Calculated properties

Formula, System, Functional, Remark, Result
CH₂C(C)CH₂ dissociation into CH₂CCH₂ and atomic C on the Al-terminated (001) surface of θ-CuAl₂, -, r2SCAN+rVV10//rev-vdW-DF2, not checked against measurements; the surface itself rearranges, ΔE_rxn (species adsorbed separately) 0.55 eV
clean W(110), "reaction SiMe3Cl → SiC3H9* + Cl* (SiMe3Cl = chlorotrimethylsilane), 1.13 nm² surface unit cell", optB88-vdW//r2SCAN+rVV10, r2SCAN+rVV10 missed its lab check on barriers, activation energy Ea referenced to the adsorbed state 0.57 eV; apparent activation energy relative to the separated reactants -0.16 eV